Calculations on Au₂CuSn₃ (C2/m) with r2SCAN+rVV10 (remark: doubtful: it includes the strain energy of another functional's geometry) yield an enthalpy of formation of -0.1 eV atom⁻¹. Calculations on Ge₄SiC₃ (P3m1) with rev-vdW-DF2 yield an enthalpy of formation of 0.7 eV atom⁻¹. With PBE, we obtain for Mg₄Nd₆Co₁₂Pd (Im-3m) an enthalpy of formation of 0.0 eV atom⁻¹. With MACE-MPA-0+D3(BJ) (machine-learned potential), we obtain for Sn₃SiSe₈ (P-3m1) an enthalpy of formation of -0.4 eV atom⁻¹. Calculations on Ba₂TeO₅ (C2/c) with SevenNet-0 (machine-learned potential) yield an enthalpy of formation of -2.1 eV atom⁻¹. Calculations on Zn₂SSe (R3m) with r2SCAN (remark: doubtful: it includes the strain energy of another functional's geometry) yield an enthalpy of formation of -0.9 eV atom⁻¹. With SevenNet-0 (machine-learned potential), we obtain for CuBaF₃ (Pm-3m) an enthalpy of formation of -2.6 eV atom⁻¹. Calculations on Ga₅Al₃Se₆S₂ (P3m1) with LDA (remark: doubtful: it includes the strain energy of another functional's geometry) yield an enthalpy of formation of -0.6 eV atom⁻¹. Calculations on TlKPb2I6 (P4/mmm) with PET-MAD-S 1.6 (machine-learned potential) yield an enthalpy of formation of -1.0 eV atom⁻¹. Calculations on KSrZrNbO₆ (P4/nmm) with MACE-MPA-0 (machine-learned potential) yield an enthalpy of formation of -3.0 eV atom⁻¹. With PET-MAD-S 1.6 (machine-learned potential), we obtain for Sc₂InN₃ (Immm) an enthalpy of formation of -1.5 eV atom⁻¹. With revTPSS, we obtain for W2IrAg (Pmm2) an enthalpy of formation of 0.2 eV atom⁻¹.